Calculated properties

SnSi3O8 in C2, +2% biaxial strain in the (001) plane, other dimensions held by rigid-ion Morse (force field) → elastic strain energy 1.203 meV atom⁻¹, mean in-plane normal stress in the tension-positive convention 0.628 GPa
monoclinic Ti₅NbC₃N₃ in Cm, uniaxial [100] strain of -0.8% by PET-OMat-S (machine-learned potential) → elastic strain energy 0.768 meV atom⁻¹, uniaxial tensile stress (negative in compression) -3.025 GPa
Mg2SiGeN4 in Pc, +1.5% biaxial strain in the (010) plane by PBE+D3 → elastic strain energy 4.763 meV atom⁻¹, mean in-plane normal stress in the tension-positive convention 4.339 GPa
monoclinic ordered Hg₀.₂₅Zn₀.₇₅S₀.₅Se₀.₅ in Cm, uniaxial [100] strain of -0.75% by Stillinger-Weber (force field) → elastic strain energy 0.328 meV atom⁻¹, uniaxial tensile stress (negative in compression) -0.625 GPa
tetragonal ordered Zn₂Ge₀.₅Si₀.₅O₄ in I4̄, uniaxial [110] strain of +1% by rigid-ion Morse (force field) → elastic strain energy 0.345 meV atom⁻¹, uniaxial tensile stress (negative in compression) 0.952 GPa
CoTe₂, 2D slab, under an in-plane biaxial strain of +2% by PET-OMAD-S (machine-learned potential) → elastic strain energy 4.106 meV atom⁻¹, avg. in-plane σ2D (tension > 0) 0.793 N/m
tetragonal CaCu₂O₂ in I4₁/amd, uniaxial [110] strain of +1.6% by GGA-PBE → elastic strain energy 0.235 meV atom⁻¹
rhombohedral Cd₂PI in R3m, -1.5% equibiaxial strain in (0001) by PBE+D3(BJ) → elastic strain energy 4.848 meV atom⁻¹, mean in-plane normal stress in the tension-positive convention -1.548 GPa
orthorhombic CoNi₂Si₆ in Immm, (001) plane strained biaxially by +3%, remaining dimensions unchanged by GFN1-xTB (tight binding) → elastic strain energy 18.76 meV atom⁻¹, mean in-plane normal stress in the tension-positive convention 6.077 GPa
hexagonal close-packed Ir, -2% equibiaxial strain in (0001) by MEAM (force field) → elastic strain energy 32.46 meV atom⁻¹, mean in-plane normal stress in the tension-positive convention -19.38 GPa
1T-HfS₂, (0001) plane strained biaxially by +3%, remaining dimensions unchanged by PBE+D3(BJ) → elastic strain energy 19.28 meV atom⁻¹, mean in-plane normal stress in the tension-positive convention 4.629 GPa
rhombohedral ordered In₀.₅Al₀.₅As₀.₅Sb₀.₅ in R3m, shear strain of +4.5% between the [0001] and [112̄0] directions by PET-OMAD-S (machine-learned potential) → elastic strain energy 3.848 meV atom⁻¹, shear stress τ 0.958 GPa
hexagonal ordered Si₀.₅Sn₀.₅ in P6₃mc, ε = +2% along [11̄00], all other strain components zero by GFN1-xTB (tight binding) → elastic strain energy 3.107 meV atom⁻¹, uniaxial tensile stress (negative in compression) 1.819 GPa
monoclinic Ca₂SiO₄ in P2₁/c, ε = -4.5% along [100], all other strain components zero by rigid-ion Morse (force field) → elastic strain energy 15.72 meV atom⁻¹, uniaxial tensile stress (negative in compression) -8.339 GPa
Sc3Al2N5 in Immm, +3% shear strain between [100] and [001] by PET-OMat-S (machine-learned potential) → elastic strain energy 2.814 meV atom⁻¹, shear stress τ 2.914 GPa
monoclinic InAlO₃ in Cm, (010) plane strained biaxially by +2%, remaining dimensions unchanged by MACE-MPA-0 (machine-learned potential) → elastic strain energy 8.535 meV atom⁻¹, mean in-plane normal stress in the tension-positive convention 5.584 GPa
orthorhombic Ta₂O₅ in Cmmm, +1.6% equibiaxial strain in (001) by GGA-PBE → elastic strain energy 12.06 meV atom⁻¹, mean in-plane normal stress in the tension-positive convention 8.149 GPa
hexagonal Hf₂Mo₂CN₃ in P6̄m2, uniaxial [112̄0] strain of -3% by PET-MAD-S 1.6 (machine-learned potential) → elastic strain energy 11.95 meV atom⁻¹, uniaxial tensile stress (negative in compression) -11.65 GPa
orthorhombic WVO₄ in Cmmm, uniaxial [010] strain of -0.5% by PET-OMat-S (machine-learned potential) (remark: doubtful: it relaxed to a cell whose proportions differ from the given one's by over 8%) → elastic strain energy 0.265 meV atom⁻¹, uniaxial tensile stress (negative in compression) -1.485 GPa
orthorhombic Sb₂Se₃ in Pnma, +1.5% equibiaxial strain in (100) by PET-MAD-S 1.6+D3(BJ) (machine-learned potential) → elastic strain energy 2.148 meV atom⁻¹, mean in-plane normal stress in the tension-positive convention 0.810 GPa
rhombohedral ordered In₀.₆Al₀.₄P in R3m, uniaxial [0001] strain of +1.6% by GFN1-xTB (tight binding) → elastic strain energy 1.927 meV atom⁻¹, uniaxial tensile stress (negative in compression) 1.591 GPa
cubic Rb₂AgCrF₆ in Fm3̄m, uniaxial [110] strain of -2% by SevenNet-0 (machine-learned potential) → elastic strain energy 0.737 meV atom⁻¹, uniaxial tensile stress (negative in compression) -0.688 GPa
monoclinic TaNbO₅ in Cm, shear strain of +4.5% between the [100] and [010] directions by GGA-PBE → elastic strain energy 2.126 meV atom⁻¹, shear stress τ 1.053 GPa
cubic CsPbF₃ in Pm3̄m, uniaxial [111] strain of +0.5% by MACE-MPA-0 (machine-learned potential) → elastic strain energy 0.055 meV atom⁻¹, uniaxial tensile stress (negative in compression) 0.147 GPa
NiZnSn2 in P-3m1, -2% biaxial strain in the (0001) plane by GGA-PBE (remark: doubtful) → elastic strain energy 7.941 meV atom⁻¹
orthorhombic MnFe₂Co₄Ni₅ in Pmmm, uniaxial [001] strain of +2.4% by MACE-MPA-0 (machine-learned potential) → elastic strain energy 2.912 meV atom⁻¹, uniaxial tensile stress (negative in compression) 3.603 GPa
monoclinic In₂Al₃NP₄ in Cm, +1% equibiaxial strain in (010) by MACE-MPA-0 (machine-learned potential) → elastic strain energy 2.189 meV atom⁻¹, mean in-plane normal stress in the tension-positive convention 1.726 GPa
3R-MoS₂, +0.75% equibiaxial strain in (0001) by LDA → elastic strain energy 1.744 meV atom⁻¹, mean in-plane normal stress in the tension-positive convention 2.184 GPa
rhombohedral In₂Ga₅P₇ in R3m, +1.5% equibiaxial strain in (0001) by PET-OMat-S (machine-learned potential) → elastic strain energy 4.617 meV atom⁻¹, mean in-plane normal stress in the tension-positive convention 2.153 GPa
TiPtSi in F-43m, -2.4% biaxial strain in the (001) plane by r²SCAN → elastic strain energy 14.35 meV atom⁻¹, mean in-plane normal stress in the tension-positive convention -5.626 GPa
scheelite CaWO₄, (001) plane strained biaxially by -3%, remaining dimensions unchanged by GGA-PBE (remark: doubtful) → elastic strain energy 17.05 meV atom⁻¹
trigonal Se in P3221, -0.5% biaxial strain in the (0001) plane by PBE+D3(BJ) (remark: doubtful: it relaxed to a cell whose proportions differ from the given one's by over 8%) → elastic strain energy 0.165 meV atom⁻¹, mean in-plane normal stress in the tension-positive convention -0.158 GPa